Computed values

Q: What does PBEsol ΔSCF on r2SCAN+rVV10 geometries give for a surface Hf atom (bonded to 6 O, and to O of the adsorbate; 1.8 Å below the adsorbate-free surface's top heavy atom) beside the adsorbed product of the step O-SiH2(NHtBu)* + H2O → O-SiH2(OH)* + tBuNH2 (earlier: SiH2(NHtBu)2 binds at O-H and loses NHtBu as tBuNH2) on hydroxylated monoclinic HfO2(-111), with 2.3 terminal OH and 2.3 bridging OH per nm² (coverage 0.76 per nm²) (remark: its lab check passed, but had no case like this; its calibration, in a metal, may not carry over; the product may have lower forms; less sure for a transition metal in a compound)?
A: The Hf 4f7/2 BE (vs. E<sub>vac</sub> of the adsorbate-free surface, one-point calibration to experiment) is 21.13 eV.